Computed values

Crystal & Space group & Theory & Remark & Conduction-band effective mass [mₑ] \\
\hline
ScAlPAs & Cc & PBEsol & - & 2.04 \\
SrSi$_{4}$O$_{9}$ & P-6c2 & r2SCAN+D3(BJ)-ATM & - & 0.53 \\
B$_{2}$NP & P3m1 & GFN1-xTB (tight binding) & - & 0.74 \\
BSiPN$_{4}$ & R3 & r²SCAN & - & 1.56 \\
ZnGeN2 & R-3m & mBEEF & - & 0.35 \\
Sr3SiO5 & P-43m & r²SCAN & - & 0.42 \\
MgLu2GeO6 & R3 & TASK & - & 0.57 \\
Mg6Se5S & P-62m & r2SCAN+D4 & - & 0.38 \\
Nb$_{2}$Co$_{2}$GaBi & I-42d & PBEsol & doubtful: two programs disagree under PBEsol & 0.27 \\
SbTaO4 & Cmc21 & LDA & - & 1.27 \\
KCu$_{3}$O$_{2}$ & P2 & N12 & - & 1.02 \\
CuCNTe & R3m & PBEsol & - & 0.67 \\
Ga$_{4}$Te$_{3}$Se & P3m1 & r2SCAN+D3(BJ) & doubtful & 0.16 \\
Ca$_{2}$ScNbO$_{6}$ & Fm-3m & PBEsol & - & 0.56 \\
Y$_{2}$Pd$_{2}$O$_{5}$ & P4$_{2}$/m & SCAN+rVV10 & - & 1.50 \\
ScNaSSe & R3m & PBEsol & - & 0.91 \\
CdHfN$_{2}$ & P3m1 & LDA & - & 0.24 \\
Al3NP2 & C222 & HSE06 & - & 0.25 \\
CaAg2SiTe4 & I-42m & r²SCAN & - & 0.23 \\
NaAg$_{3}$ZrSe$_{4}$ & P-43m & LDA & - & 0.24 \\
CsSnH$_{2}$Br & Cm & SOGGA & - & 0.50 \\
NaAgCdGeO4 & I-4 & PBEsol & - & 0.29 \\
Rb2PoCl6 & I4/m & PBEsol & - & 0.76 \\
K$_{2}$ZnPbO$_{4}$ & P2/m & HISS+SOC & - & 0.38 \\